Calculated properties

Calculations on HF/HCl-induced Si–O scission in Si(OSiH3)(OH)2-OSiH3 (a cluster mimicking SiO2) in aqueous medium (with 3 extra water molecules treated explicitly, 1 mol L⁻¹ preassembled etchant, via an associative pathway) with ωB97M-V/SMD//B3LYP-D4 (remark: this method missed its lab check) yield an electronic energy ΔE of the prereaction complex referenced to the free reactants of -52.4 kJ mol⁻¹, an electronic energy of the first transition state (Si–F bond formation with 3 hydrogen transfers) with respect to the isolated reactants of -10.7 kJ mol⁻¹, a ΔEel (separated reactants → INT1 adduct) of -62.4 kJ mol⁻¹, an electronic energy of the hydrogen-transfer transition state (TS2) referenced to the infinitely separated reactants of -27.4 kJ mol⁻¹, an electronic energy of the second intermediate (adduct) relative to the isolated reactants of -30.5 kJ mol⁻¹ and an electronic energy of the third transition state (hydrogen transfer) with respect to the separated reactants of -28.3 kJ mol⁻¹. Calculations on the aqueous oxidation of the Si-Si bond of SiH2(OH)-Si(SiH3)(GeH3)2 (a cluster model of SiGe) by HO2⁻ (stepwise oxidation mechanism, 3 additional explicit waters, etchant concentration 1 mol/L) with ωB97M-V/SMD//B3LYP-D4 (remark: this method missed its lab check) yield an electronic energy ΔE of the prereaction complex referenced to the free reactants of -74.0 kJ mol⁻¹, an electronic energy of the first transition state (Si-O bond formation) relative to the separated reactants of -47.9 kJ mol⁻¹, an electronic energy of the adduct intermediate relative to the separated reactants of -77.9 kJ mol⁻¹, an electronic energy of the second transition state relative to the separated reactants (Si-O forms, Si-Si breaks, O-O breaks and H transfer) of -47.5 kJ/mol and an electronic energy of the post-reaction complex with respect to the separated reactants of -574.5 kJ mol⁻¹.